Computed values

Formula, Symmetry, Case, Method, Remark, ΔEf [eV/atom]
B4 C1 Hf5, "R-3m, #166", -, DFT-PBE, doubtful: it includes the strain energy of another functional's geometry, -0.53
Rb4Au6S5, P31m, -, PET-OMat-S (machine-learned potential), -, -0.68
ordered Sn0.5Ge0.5Te, "P4/nmm, #129", -, rev-vdW-DF2, -, 0.03
Ni3Sn2Bi2, C2/m, -, DFT (r2SCAN), -, -0.01
HgGeCl6, -, sheet, PBE+SOC, doubtful: it includes the strain energy of another functional's geometry, -0.80
O4 Ti1 W1, "Cmmm, #65", -, DFT-PBE, -, -2.40
rhombohedral AgTaO3, "R3c, #161", -, DFT-PBE, -, -2.00
Ba1 O6 Sr1 Zr2, "Amm2, #38", -, DFT (r2SCAN), -, -3.57
Cd8S3Se3Te2, P4mm, -, revTPSS, doubtful: it includes the strain energy of another functional's geometry, -0.41
N8 Nb3 Ti4 Zr1, "R3m, #160", -, PET-OMAD-S (machine-learned potential), -, -1.66
As1 Ga4 P2 Sb1, "Cm, #8", -, DFT-PBEsol, -, -0.28
In2GaAlO6, P-6m2, -, SevenNet-l3i5 (machine-learned potential), -, -1.99
ThNi2, Fd-3m, -, DFT (r2SCAN), -, -0.29
InAlZnO4, R3m, -, r²SCAN+rVV10, doubtful: it includes the strain energy of another functional's geometry, -2.38
Ge3 O8 Zr1, "Immm, #71", -, DFT-PBEsol, -, -2.13
Cl1 Cs6 I1 S2, "P-6m2, #187", -, RPBE, doubtful: it includes the strain energy of another functional's geometry, -1.16
Ni1 Ru2, "I4/mmm, #139", -, DFT-PBEsol, -, 0.13
Rh1 Y2 Zn1, "P4/mmm, #123", -, MACE-MPA-0 (machine-learned potential), -, -0.62
S2 Se2 Si1 Sn1, -, 2D sheet, SevenNet-0 (machine-learned potential), -, -0.40
Al1 Cu1 Li6, "P-6m2, #187", -, PET-OMAD-S (machine-learned potential), -, 0.00
Co2 Nb1 P1, "I41/amd, #141", -, DFT-PBE, -, -0.58
Al1 Ga1 In1 P3, "Imm2, #44", -, PET-OMat-S (machine-learned potential), -, -0.41
F8 Ge1 Sn1 Sr2, "P4mm, #99", -, r²SCAN+rVV10, -, -3.30
Au1 In1 Sb2, "P-4m2, #115", -, DFT-PBEsol, -, 0.08
Co1 O4 Tl6, "P42/nmc, #137", -, PBE+U, -, -0.75
N2 O1 Si1 Zr1, "Cm, #8", -, DFT (LDA), doubtful: it includes the strain energy of another functional's geometry, -2.02
WBiI, P-6m2, -, rev-vdW-DF2, -, 0.58
As1 Cd2 I1, "P3m1, #156", -, SevenNet-0 (machine-learned potential), -, -0.33
Cl1 O4 P1 Y4, "P2/m, #10", -, MACE-MPA-0 (machine-learned potential), -, -3.10
La1 Li1 P2 Pb1, "Pmmm, #47", -, PET-OMat-S (machine-learned potential), -, -0.72
ordered Si0.5Ge0.5, "Imm2, #44", -, LAK, doubtful: it includes the strain energy of another functional's geometry, 0.03
Cd1 Mg1 Se4 Zn2, "Pm, #6", -, PET-OMAD-S (machine-learned potential), -, -0.76